1. Be3 Hg1 S2 Se2 in Pmm2, #25, +1.6% biaxial strain in the (001) plane, other dimensions held: r2SCAN energy difference ΔE with respect to the unstrained lattice 4.808 meV atom⁻¹, mean in-plane normal stress in the tension-positive convention 2.542 GPa
2. Be3 Se1 Te3 Zn1 in Pm, #6, -2% biaxial strain in the (100) plane: PBEsol energy difference ΔE with respect to the unstrained lattice 7.909 meV atom⁻¹, mean in-plane normal stress in the tension-positive convention -2.949 GPa
3. Ba2AuSb in Fm-3m, +3% biaxial strain in the (001) plane: rSCAN energy difference ΔE with respect to the unstrained lattice 14.76 meV atom⁻¹, mean in-plane normal stress in the tension-positive convention 2.164 GPa
4. Ge3 Se1 Te2 in P3m1, #156, +2.4% biaxial strain in the (0001) plane: PET-OMat-S (machine-learned potential) energy difference ΔE with respect to the unstrained lattice 6.474 meV atom⁻¹, mean in-plane normal stress in the tension-positive convention 1.679 GPa
5. ordered In0.5Al0.5N in P3m1, #156, +0.8% uniaxial strain along [1-100]: PBEsol energy difference ΔE with respect to the unstrained lattice 0.589 meV atom⁻¹, longitudinal stress in uniaxial tension (+) or compression (−) 1.666 GPa
6. Cd1 S2 Te3 Zn4 in R3m, #160, +1.6% biaxial strain in the (10-10) plane: Stillinger-Weber (force field) energy difference ΔE with respect to the unstrained lattice 4.762 meV atom⁻¹, mean in-plane normal stress in the tension-positive convention 1.797 GPa
7. hcp Ag in P63/mmc, #194, +2% biaxial strain in the (11-20) plane: EAM (force field) energy difference ΔE with respect to the unstrained lattice 6.465 meV atom⁻¹, mean in-plane normal stress in the tension-positive convention 3.069 GPa
8. W-Pd-Pt compound WPdPt in Cmcm, #63, +2.4% biaxial strain in the (100) plane: PET-MAD-S 1.6 (machine-learned potential) energy difference ΔE with respect to the unstrained lattice 26.58 meV atom⁻¹, mean in-plane normal stress in the tension-positive convention 11.29 GPa
9. PbBrI in P21/m, -2% biaxial strain in the (100) plane: r2SCAN+rVV10 energy difference ΔE with respect to the unstrained lattice 2.794 meV atom⁻¹, mean in-plane normal stress in the tension-positive convention -0.579 GPa
10. InGaAl2N4 in I-4, +3% biaxial strain in the (001) plane: r2SCAN energy difference ΔE with respect to the unstrained lattice 14.79 meV atom⁻¹, mean in-plane normal stress in the tension-positive convention 6.586 GPa
11. ScAl5N6 (scandium aluminum nitride) in P-4m2, #115, -0.8% biaxial strain in the (110) plane: r2SCAN energy difference ΔE with respect to the unstrained lattice 1.265 meV atom⁻¹, mean in-plane normal stress in the tension-positive convention -2.161 GPa
12. Ag-Au-Sn compound Ag4AuSn in C2, #5, -3.6% uniaxial strain along [001], other dimensions held: PBEsol (remark: doubtful) energy difference ΔE with respect to the unstrained lattice 13.42 meV atom⁻¹
13. Zr-Ru-Fe-Sn compound ZrRuFeSn in F-43m, #216, +2.4% uniaxial strain along [110]: r2SCAN+rVV10 energy difference ΔE with respect to the unstrained lattice 7.835 meV atom⁻¹, longitudinal stress in uniaxial tension (+) or compression (−) 6.583 GPa
14. hexagonal diamond Si, +2% biaxial strain in the (11-20) plane: SCAN energy difference ΔE with respect to the unstrained lattice 11.32 meV atom⁻¹, mean in-plane normal stress in the tension-positive convention 4.429 GPa
15. CaO (calcium oxide), +3% uniaxial strain along [110], other dimensions held: rigid-ion Morse (force field) energy difference ΔE with respect to the unstrained lattice 7.258 meV atom⁻¹, longitudinal stress in uniaxial tension (+) or compression (−) 5.502 GPa
16. BiGaF6 (bismuth gallium fluoride) in R-3, #148, +1% biaxial strain in the (11-20) plane: r2SCAN energy difference ΔE with respect to the unstrained lattice 0.551 meV atom⁻¹, mean in-plane normal stress in the tension-positive convention 0.642 GPa
17. rock-salt PbSe in Fm-3m, +1.5% shear strain between [110] and [001]: r2SCAN energy difference ΔE with respect to the unstrained lattice 0.378 meV atom⁻¹, τ_shear 0.274 GPa
18. Rh-Pt compound RhPt5 in Cmmm, #65, -1.5% biaxial strain in the (010) plane: MACE-MPA-0 (machine-learned potential) energy difference ΔE with respect to the unstrained lattice 5.186 meV atom⁻¹, mean in-plane normal stress in the tension-positive convention -3.774 GPa
19. B3 N2 P1 in I-4m2, #119, +1.5% uniaxial strain along [100]: PBEsol energy difference ΔE with respect to the unstrained lattice 2.882 meV atom⁻¹, longitudinal stress in uniaxial tension (+) or compression (−) 8.251 GPa
20. 3R-MoSSe, -1.5% biaxial strain in the (0001) plane: PET-OMat-S+D3(BJ) (machine-learned potential) energy difference ΔE with respect to the unstrained lattice 6.595 meV atom⁻¹, mean in-plane normal stress in the tension-positive convention -3.816 GPa
21. S2 Se4 Sn2 Zr1 in P3m1, #156, +1.2% uniaxial strain along [0001]: LDA energy difference ΔE with respect to the unstrained lattice 0.173 meV atom⁻¹, longitudinal stress in uniaxial tension (+) or compression (−) 0.377 GPa
22. Ti6O (titanium oxide) in P-31m, #162, +1% biaxial strain in the (11-20) plane: SevenNet-l3i5 (machine-learned potential) energy difference ΔE with respect to the unstrained lattice 1.812 meV atom⁻¹, mean in-plane normal stress in the tension-positive convention 1.868 GPa
23. β-Ga2O3 in C2/m, +1.5% biaxial strain in the (010) plane: GFN1-xTB (tight binding) energy difference ΔE with respect to the unstrained lattice 3.719 meV atom⁻¹, mean in-plane normal stress in the tension-positive convention 3.469 GPa
24. ordered Ge0.75Si0.25 in R3m, #160, +2% biaxial strain in the (0001) plane, other dimensions held: GFN1-xTB (tight binding) energy difference ΔE with respect to the unstrained lattice 9.546 meV atom⁻¹, mean in-plane normal stress in the tension-positive convention 3.030 GPa